Calculated properties

According to r²SCAN, NbSrNO2 (space group P4/mmm, no. 123) has a density of 5.686 g/cm³, a mean distance to the nearest neighbour of 2.187 Å, a lattice constant a of 4.032 Å, a lattice constant c of 4.068 Å and a shortest distance from Nb to another atom of 2.016 Å. At the r²SCAN level, AuAg3Ti3 (space group Cmmm, no. 65) (biaxially strained by -2.4% in the (010) plane, cell otherwise fixed) shows a density of states within about 0.4 eV of the Fermi level of 0.483 states/eV per atom, a spin polarisation near the Fermi level of 8.13 %, a largest spin moment on one atom of 0.750 μB and a mean in-plane stress, positive in tension of -7.705 GPa. At the GGA-PBEsol level, calcium zirconium selenide (space group Pnma, no. 62) (same cell size and shape as SrZrSe3) (remark: doubtful: the gap is so narrow that the bands may be inverted) shows a mean electron effective mass of 0.67 electron masses. According to r²SCAN, Rh5Sn3 (space group Cmmm) (-3.6% biaxial strain in the (001) plane, other dimensions held) has a mean distance to the nearest neighbour of 2.638 Å, a shortest distance from Rh to its first shell of neighbours of 2.575 Å and a longest distance from Rh to its first shell of neighbours of 3.054 Å. At the PBEsol+SOC level, RhVTa5Sb (space group Pmm2, no. 25) shows a density of states within about 0.2 eV of the Fermi level of 1.223 states/eV per atom, a largest spin moment on one atom of 0.360 μB and a largest orbital moment on one atom, in size of 0.021 μB. At the HSE06 level, Pt3Cu2IrMo2 (space group Pmm2, no. 25) shows a calculated band gap of 0.00 eV. At the vdW-DF-cx level, AlPtSr2 (space group R3m, no. 160) (remark: doubtful: it includes the strain energy of another functional's geometry) shows a formation energy of -0.64 eV per atom. According to HSE06+D3, C16H8F6O6S2 (space group P-1, no. 2) (at a pressure of 1.5 GPa) has a calculated band gap of 2.59 eV. At the rev-vdW-DF2 level, Sb2S7 (space group P-1) (-3% biaxial strain in the (001) plane, other dimensions held) shows a calculated smallest direct gap of 0.819 eV. According to HSE06, Al5Ir2NiCo2 (space group P-1, no. 2) (chemically ordered, P-1) (remark: doubtful: a missing or small moment may come from starting with too little spin, or none) has a density of states within about 0.4 eV of the Fermi level of 0.270 states/eV per atom. At the PET-OMat-S (machine-learned potential) level, MgCu6Ge (space group P4/mmm, no. 123) shows a volume of 13.0 Å³ per atom. At the HSE06 level, HgZn3Se2Te2 (space group R3m) shows a calculated band gap of 0.46 eV.